## AlAuB4 (P6/mmm)
mBEEF results
mean density of states in a window of roughly ±0.2 eV centred on E<sub>F</sub>: 0.125 states/eV per atom

## Si<sub>2</sub>CSn (#40)
mTASK results
mean density of states in a window of roughly ±0.2 eV centred on E<sub>F</sub>: 0.269 states/eV per atom

## HfNi2Al5 (I4/mmm), -4.5% biaxial strain in the (001) plane, other dimensions held
DFT-r2SCAN results
mean density of states in a window of roughly ±0.2 eV centred on E<sub>F</sub>: 0.244 states/eV per atom
energy relative to the unstrained structure: 66.09 meV per atom
direction-averaged in-plane stress σ<sub>ip</sub> (positive for tension): -18.23 GPa

## Au<sub>3</sub>Mg<sub>4</sub> intermetallic (#139), +1.2% (110) biaxial strain
DFT-r2SCAN results
mean density of states in a window of roughly ±0.2 eV centred on E<sub>F</sub>: 0.298 states/eV per atom
energy relative to the unstrained structure: 2.587 meV per atom
direction-averaged in-plane stress σ<sub>ip</sub> (positive for tension): 1.810 GPa

## Mn<sub>2</sub>Al intermetallic (#139), +0.5% (110) biaxial strain
DFT-PBEsol results
mean density of states in a window of roughly ±0.2 eV centred on E<sub>F</sub>: 0.873 states/eV per atom
average Fermi velocity: 2.196 10⁵ m/s
energy relative to the unstrained structure: 0.765 meV per atom
direction-averaged in-plane stress σ<sub>ip</sub> (positive for tension): 2.187 GPa

## beta-ZrSi (Cmcm), -3% uniaxial strain along [001]
WC results
mean density of states in a window of roughly ±0.2 eV centred on E<sub>F</sub>: 0.268 states/eV per atom
average Fermi velocity: 4.982 10⁵ m/s

## Ti<sub>3</sub>VRh<sub>4</sub> intermetallic (#139)
DFT-HSE06 results
mean density of states in a window of roughly ±0.2 eV centred on E<sub>F</sub>: 0.513 states/eV per atom
spin polarisation near the Fermi level: -11.69 %
largest atomic spin magnetic moment: 2.098 Bohr magnetons

## titanium niobium indium carbide (TiNbInC) (#164)
OFR2 results
mean density of states in a window of roughly ±0.2 eV centred on E<sub>F</sub>: 0.329 states/eV per atom